DFT results

When V₈W₃Al [R3m, rhombohedral] is calculated with r²SCAN, the permittivity at 633 nm (ε1) is 5.0 and the permittivity at 633 nm (ε2) is 34.
When TaNb₄Mn₅ [P4/mmm, tetragonal] is calculated with r²SCAN, the permittivity at 633 nm (ε1) is 21 and the permittivity at 633 nm (ε2) is 45.
We ran r2SCAN+rVV10 on AgTe [C2/m, monoclinic] and found that its permittivity at 633 nm (ε1) is 0.72 and its permittivity at 633 nm (ε2) is 3.8.
We ran r²SCAN on In4GaSn [P4/mmm] and found that its permittivity at 633 nm (ε1) is -33 and its permittivity at 633 nm (ε2) is 16.
We ran r²SCAN on Ag₂Ta₂O₇ [Fd3̄m, cubic] and found that its permittivity at 633 nm (ε1) is 1.2 and its permittivity at 633 nm (ε2) is 1.5.
When YMgCuIn [F4̄3m, cubic] is calculated with r²SCAN, the permittivity at 633 nm (ε1) is 2.8 and the permittivity at 633 nm (ε2) is 13.
We ran r²SCAN on LaYRu₂Sn₂ [Cm, monoclinic] and found that its permittivity at 633 nm (ε1) is 1.3 and its permittivity at 633 nm (ε2) is 19.
We ran r²SCAN on Rb2GdF6 [P-62m] and found that its permittivity at 633 nm (ε1) is 1.6 and its permittivity at 633 nm (ε2) is 0.04.
We ran r²SCAN on Nb4AlGeC2 [P-6m2] and found that its permittivity at 633 nm (ε1) is 3.4 and its permittivity at 633 nm (ε2) is 17.
We ran r²SCAN on Sr₂PdSn₆ [P3̄m1, trigonal] and found that its permittivity at 633 nm (ε1) is -5.3 and its permittivity at 633 nm (ε2) is 21.
When Y₃Cu₂Ga [P3̄m1, trigonal] is calculated with r²SCAN, the permittivity at 633 nm (ε1) is 0.83 and the permittivity at 633 nm (ε2) is 14.
When Ba₃Ge₂Si₂ [C2/m, monoclinic] is calculated with r²SCAN, the permittivity at 633 nm (ε1) is 4.1 and the permittivity at 633 nm (ε2) is 10.
We ran r²SCAN on Ag5AuZn2 [Pbam] and found that its permittivity at 633 nm (ε1) is -16 and its permittivity at 633 nm (ε2) is 4.1.
When CuMg₄O₅ [I4/mmm, tetragonal] is calculated with r2SCAN+U, the permittivity at 633 nm (ε1) is 2.7 and the permittivity at 633 nm (ε2) is 0.94.
We ran r²SCAN on Zr2Ir2Ga [C2/c] and found that its permittivity at 633 nm (ε1) is 3.0 and its permittivity at 633 nm (ε2) is 22.
We ran r²SCAN on Tm₃PbC [Pm3̄m, cubic] and found that its permittivity at 633 nm (ε1) is 8.8 and its permittivity at 633 nm (ε2) is 17.
When Fe5Ir [Cmmm] is calculated with r²SCAN, the permittivity at 633 nm (ε1) is -1.9 and the permittivity at 633 nm (ε2) is 22.
We ran r²SCAN on Sc₃PdGa₃Si₂ [P6̄2m, hexagonal] and found that its permittivity at 633 nm (ε1) is 11 and its permittivity at 633 nm (ε2) is 23.
We ran r²SCAN on LaScMgIn [F4̄3m, cubic] and found that its permittivity at 633 nm (ε1) is -1.8 and its permittivity at 633 nm (ε2) is 24.
We ran r²SCAN on TiVMnFe [F4̄3m, cubic] and found that its permittivity at 633 nm (ε1) is 0.48 and its permittivity at 633 nm (ε2) is 20.
When Sc₄NiRh₂Ga [R3̄m, rhombohedral] is calculated with r²SCAN, the permittivity at 633 nm (ε1) is -1.2 and the permittivity at 633 nm (ε2) is 6.7.
When Ba₂AgTl₃ [Cm, monoclinic] is calculated with r²SCAN, the permittivity at 633 nm (ε1) is -2.7 and the permittivity at 633 nm (ε2) is 19.
When Zr₆Pd₇Ga₁₆ [Fm3̄m, cubic] is calculated with r²SCAN, the permittivity at 633 nm (ε1) is 3.7 and the permittivity at 633 nm (ε2) is 25.
When V₁₃W₃ [Amm2, orthorhombic] is calculated with r²SCAN, the permittivity at 633 nm (ε1) is 2.9 and the permittivity at 633 nm (ε2) is 23.
We ran r2SCAN+rVV10 on SrCa₂AgN [P4/mmm, tetragonal] and found that its permittivity at 633 nm (ε1) is 2.9 and its permittivity at 633 nm (ε2) is 3.4.
When La₂Pt₄Ge₃Bi [P4̄m2, tetragonal] is calculated with r²SCAN, the permittivity at 633 nm (ε1) is -2.7 and the permittivity at 633 nm (ε2) is 13.
When Pd2Cu2Au7 [Immm] is calculated with r²SCAN, the permittivity at 633 nm (ε1) is -6.8 and the permittivity at 633 nm (ε2) is 14.
We ran r²SCAN on La₂SnSi₂ [Cmmm, orthorhombic] and found that its permittivity at 633 nm (ε1) is -2.1 and its permittivity at 633 nm (ε2) is 26.
When TiVGa₂ [P4/mmm, tetragonal] is calculated with r²SCAN, the permittivity at 633 nm (ε1) is 4.6 and the permittivity at 633 nm (ε2) is 18.
We ran r2SCAN+rVV10 on Y6GeAs2Te3 [C2/m] and found that its permittivity at 633 nm (ε1) is 7.7 and its permittivity at 633 nm (ε2) is 7.8.
We ran r²SCAN on MgAu₅Zn₄ [P4/mmm, tetragonal] and found that its permittivity at 633 nm (ε1) is -18 and its permittivity at 633 nm (ε2) is 16.
When HfZrBiSb [P3̄m1, trigonal] is calculated with r2SCAN+rVV10, the permittivity at 633 nm (ε1) is 2.6 and the permittivity at 633 nm (ε2) is 16.